- Ca3HgF8 in Pm-3m: DFT (LDA) me* 0.62 m_e
- Hg2Zn3S2Se3 in R3m: DFT-r2SCAN me* 0.07 m_e
- Bi4Sb2S3 in P-3m1: rVV10 me* 0.09 m_e
- Mg3Zn2S4Te in P1: DFT-r2SCAN me* 0.23 m_e
- Hg3ZnS3Te in R3m: HISS me* 0.10 m_e
- Cs2TlCl5 in I4mm: AM05 me* 0.75 m_e
- Mg2Zn2Se3Te in Pm: DFT-r2SCAN me* 0.16 m_e
- CaInSiH in P3m1: optB88-vdW me* 0.27 m_e
- Ca2Ti2SnO8 in C2/m: DFT-r2SCAN (remark: doubtful) me* 2.23 m_e
- Ga3BN2P2 in P-4m2: DFT-r2SCAN me* 0.19 m_e
- BaSr3CaTe5 in Cm: DFT-PBEsol (remark: doubtful) me* 0.34 m_e
- Ga3Al2BP6 in P3m1: DFT-PBEsol me* 0.23 m_e